According to HISS, a regular Si-O bond near the interface of SiO2 on the polar faces of 4H-SiC (1.7 Å into the amorphous SiO2 from interface 1, the Si face, (0001), of 4H-SiC against SiO2, total charge 0, reaction: among the atoms of Si-O + HF, a step that breaks F-H and forms Si-F and O-H) (remark: one path at one site in one model; a more direct path may be much lower; not checked against measurements) has a transition-state energy relative to the isolated neutral site and gas-phase HF of 1.73 eV.
According to RPBE, a normal In–O bond near the Al2O3/In0.5Ga0.5As interface on the cation-terminated (001) face (0.5 Å into the amorphous Al2O3 from interface 1, the upper cation-terminated (001) face of In0.5Ga0.5As against Al2O3, total charge 0, reaction: among the atoms of In-O + HF, a step that breaks In-O and F-H and forms O-H) (remark: one path at one site in one model; a more direct path may be much lower; not checked against measurements) has a transition-state energy relative to the isolated neutral site and gas-phase HF of 1.19 eV.
At the RPBE level, a regular aluminum–oxygen bond near the interface of amorphous Al2O3 on monolayer MoS2 (2.1 Å into the amorphous Al2O3 from interface 1, total charge 0, reaction: among the atoms of Al-O + HF, a step that breaks Al-O, Al-O, Al-O and O-H and forms Al-O, Al-O and O-H) (remark: one path at one site in one model; a more direct path may be much lower; may include a change elsewhere in the stack; not checked against measurements) shows a transition-state energy relative to the isolated neutral site and gas-phase HF of 1.21 eV.
According to DFT (r2SCAN), an intact Si–O bond near the interface of amorphous SiO2 on a β-Ga2O3(-201) substrate (1.7 Å into the amorphous SiO2 from interface 1, total charge 0, reaction: Si-O + HF → Si-F + H-O) (remark: one path at one site in one model; the bonds that change differ from those named; an end point may not be fully relaxed; the top is that of the reactants' approach, before the bond breaks; not checked against measurements) has a transition-state energy relative to the isolated neutral site and gas-phase HF of 0.72 eV.
According to hybrid DFT (HSE06), a regular Al-O bond near the interface of Al2O3-covered Ge(001) (0.9 Å into the amorphous Al2O3 from interface 1, the upper (001) face of Ge against Al2O3, total charge 0, reaction: Al-O + HF → Al-F + H-O) (remark: one path at one site in one model; a route with other bond changes is lower; not checked against measurements) has a transition-state energy relative to the isolated neutral site and gas-phase HF of 0.79 eV.
According to r2SCAN+rVV10, a regular Ga–O bond near the SiO2/GaN interface on the polar faces (0.0 Å into the GaN from interface 1, the Ga face, (0001), of GaN against SiO2, total charge 0, reaction: among the atoms of Ga-O + HF, a step that breaks Ga-O, Ga-F and O-H and forms Ga-F, Ga-O and O-H) (remark: one path at one site in one model; a more direct path may be much lower; may include a change elsewhere in the stack; not checked against measurements) has a transition-state energy relative to the isolated neutral site and gas-phase HF of -0.81 eV.